- pristine AlN (101̄0) facet, Xe atom (bonded to Al of the surface) of reacted XeF2 (split into Xe (on Al) and 2 × F (on Al)), adsorbed at an areal density of 1.08/nm²: HSE06 ΔSCF on r2SCAN+rVV10 geometries (remark: its lab check passed, but had no case like this; other products may be lower) binding energy Eb of the xenon 3d5/2 level with respect to the vacuum level of the surface without adsorbates (calibrated to one measured line) 675.59 eV